Computed values

Compound & Space group & Case & Theory & Result \\
\hline
Cr2OSe & R-3m & on the lattice of Mn2OSe & PBE & N(E) within ~0.2 eV of EF 0.685 states/eV per atom; average band velocity magnitude at EF 2.993 10⁵ m/s; spin polarization ratio near the Fermi energy 51.73 %; largest on-site spin moment 3.307 Bohr magnetons \\
CuSnO2 & P4mm & - & rev-vdW-DF2 & V/N 15.5 Å³/atom \\